Simulation summary

1. W₃GeSi₅ [I4mm]: MVS N(E) within ~0.2 eV of EF 0.075 states/eV per atom
2. Hg₂MgZnSe₄ [C2]: GGA-PBEsol atomic volume 26.4 Å³ per atom